Calculated properties

formula, symmetry, system, method, result
KPtTl, #216, -, r2SCAN, mean atomic volume 31.4 Å³ per atom
ZnInSnSb₃, #156, -, r2SCAN, ΔEf -0.10 eV atom⁻¹
Ti3Mn3GeSi2, P-62m, -, PBEsol, mean atomic volume 12.9 Å³ per atom
Ga₄O₅, #166, -, r2SCAN, total magnetic moment per atom 0.00 μ_B/atom
Ni₁₈GaO₃₈, #148, (01-12)-oriented surface, r2SCAN, E_surf 0.97 J m⁻²
Mn₃RuC, #115, -, r2SCAN, mass per unit volume 7.75 g/cm^3; cohesive energy (E_coh) 4.69 eV atom⁻¹; DOS at the Fermi level 0.838 per eV per atom
B₂S₂O₉, #5, -, derived from diffusion Monte Carlo on cohesion (with LDA's fixed nodes) and from the RPA on formation and cohesion (on r²SCAN's orbitals), cohesive-energy deficit in the random-phase approximation (RPA) 0.31 eV atom⁻¹
Y₄ZrSi, #12, -, r2SCAN, mean atomic volume 28.4 Å³ per atom